Calculated properties

According to r²SCAN, Mg2Au4Se3S5 (P1) (remark: doubtful) has an orientationally averaged effective hole mass (harmonic average) of 1.253 m0.
At the r²SCAN level, tetragonal Zn2SnGeAs4 (I-4) shows a heat of formation of -0.24 eV per atom.
According to HSE, L12 AlPt3 has a theoretical energy gap of 0.00 eV.
According to PBEsol+DMFT, tetragonal MgIrNi2C (P4/mmm) has a maximum dynamically screened moment of a d shell in the paramagnetic state of 0.087 Bohr magnetons, a max. instantaneous d moment of 0.987 Bohr magnetons and a quasiparticle mass enhancement of 1.241.